Task: estimate the PET-MAD-S 1.6 (machine-learned potential) result for In2Al3P5 (space group R3m) (+1% biaxial strain in the (0001) plane).
Answer: volume 22.9 Å³ per atom